First-principles data

LaNiPRhSb (P4/nmm)
functional: r2SCAN
imaginary part of the interband dielectric function at 0.5 eV: 43
imaginary part of the interband dielectric function at 0.75 eV: 35
imaginary part of the interband dielectric function at 1 eV: 22
imaginary part of the interband dielectric function at 1.25 eV: 18
imaginary part of the interband dielectric function at 1.5 eV: 14
imaginary part of the interband dielectric function at 2 eV: 11

Ca2Pd3 (Immm)
functional: r2SCAN
wavelength at the reflectance minimum: 620 nm
reflectivity at the bottom of the spectral dip: 45 %

InN4TaZn2 (Pmn2_1)
functional: r2SCAN
conduction-band effective mass: 0.56 mₑ

PuCl3 (R-3)
functional: r²SCAN+rVV10
total magnetic moment per atom: 0.00 Bohr magnetons per atom